First-principles data

Cl₆KLiSn₂ (space group P1, #1) by r²SCAN+rVV10 => mean Bader charge on potassium atoms 0.87 e, mean Bader charge on lithium atoms 0.91 e, mean Bader charge on tin atoms 1.29 e, mean Bader charge on chlorine atoms -0.73 e
La2IrPt3Ga4 (space group P-4m2) by DFT-r2SCAN => E_f -1.03 eV per atom
MnO₄V (space group Cm, #8) by r²SCAN+U => theoretical smallest direct gap 1.03 eV
CoNiPt₄ (space group P4/mmm, #123) by DFT-r2SCAN => elastic shear modulus 97.6 GPa, Young modulus 258 GPa, Poisson's ratio 0.32, volumetric mass density 17.8 g/cm3, incompressibility K 241 GPa, universal elastic anisotropy (AU) 0.49
Rb₂Te₅ (space group C2/m, #12) by r²SCAN+rVV10 => linear pressure coefficient of Eg -135 meV/GPa, theoretical ∂Eg/∂(ln V) 2.55 eV, theoretical derivative of the smallest direct gap with respect to ln V 3.25 eV, incompressibility K 18.8 GPa
NaIn2SbO6 (space group R3) by DFT-r2SCAN => splitting of the top two valence bands 0.04 eV
O₄SiSr₂ (space group P2₁/m, #11) by DFT-r2SCAN => energy above the hull (EAH) 97 meV/atom, E_coh 6.00 eV per atom, volumetric mass density 4.43 g/cm3 [expt.: O4SiSr2 (orthorhombic, Pnma): density 4.506 g/cm³]
AgBGe₂O₆ (space group C2/c, #15) by DFT-r2SCAN => effective electron mass at 13° to the c direction 0.34 mₑ, electron effective mass perpendicular to that direction 0.45 mₑ